Calculations on copper tungsten selenide (I4̄2m, no. 121) (temperature: 600, bands: hse06, carriers: holes, doping: 19) with r2SCAN's bands fitted to HSE06's (with spin-orbit coupling) yield a band gap used in the calculation (HSE06 with spin-orbit coupling) of 1.98 eV.
Calculations on Ag₃Sn₂Si₃P₆ (I4̄3m, no. 217) (temperature: 600, bands: hse06, carriers: holes, doping: 19) with r2SCAN's bands fitted to HSE06's (with spin-orbit coupling) yield a band gap used in the calculation (HSE06 with spin-orbit coupling) of 0.46 eV.
With r2SCAN's bands fitted to HSE06's (with spin-orbit coupling), we obtain for Ba2PI (R-3m) (temperature: 300, bands: hse06, carriers: holes, doping: 19) a band gap used in the calculation (HSE06 with spin-orbit coupling) of 1.88 eV.
Calculations on Cd4ZnTe5 (R3m) with r2SCAN's bands fitted to HSE06's (with spin-orbit coupling) yield a band gap used in the calculation (HSE06 with spin-orbit coupling) of 1.39 eV.
With r2SCAN's bands fitted to HSE06's (with spin-orbit coupling), we obtain for rhombohedral bismuth telluride (temperature: 300, bands: hse06, carriers: electrons, doping: 19) a band gap used in the calculation (HSE06 with spin-orbit coupling) of 0.10 eV.
With r2SCAN's bands fitted to HSE06's (with spin-orbit coupling), we obtain for Sr₃BiN (Pm3̄m, no. 221) (temperature: 900, bands: hse06, carriers: holes, doping: 19) a band gap used in the calculation (HSE06 with spin-orbit coupling) of 0.59 eV.
Calculations on CsInTe₂ (I4̄2d, no. 122) (temperature: 300, bands: hse06, carriers: electrons, doping: 19) with r2SCAN's bands fitted to HSE06's (with spin-orbit coupling) yield a band gap used in the calculation (HSE06 with spin-orbit coupling) of 1.69 eV.
With r2SCAN's bands fitted to HSE06's (with spin-orbit coupling), we obtain for LuInS₂ (R3̄m, no. 166) (temperature: 300, bands: hse06, carriers: electrons, doping: 19) a band gap used in the calculation (HSE06 with spin-orbit coupling) of 1.18 eV.
Calculations on spinel cadmium indium selenide (Fd3̄m, no. 227) (temperature: 600, bands: hse06, carriers: holes, doping: 19) with r2SCAN's bands fitted to HSE06's (with spin-orbit coupling) yield a band gap used in the calculation (HSE06 with spin-orbit coupling) of 1.10 eV.
With r2SCAN's bands fitted to HSE06's (with spin-orbit coupling), we obtain for ordered In₀.₅Al₀.₅Sb (I4̄2d, no. 122) (temperature: 300, bands: hse06, carriers: electrons, doping: 19) a band gap used in the calculation (HSE06 with spin-orbit coupling) of 1.15 eV.
Calculations on Cu₂GeO₃ (Cmc2₁, no. 36) (temperature: 600, bands: hse06, carriers: holes, doping: 19) with r2SCAN's bands fitted to HSE06's (with spin-orbit coupling) yield a band gap used in the calculation (HSE06 with spin-orbit coupling) of 1.98 eV.
Calculations on arsenic telluride (P2₁/c, no. 14) (temperature: 300, bands: hse06, carriers: holes, doping: 19) with r2SCAN's bands fitted to HSE06's (with spin-orbit coupling) yield a band gap used in the calculation (HSE06 with spin-orbit coupling) of 0.86 eV.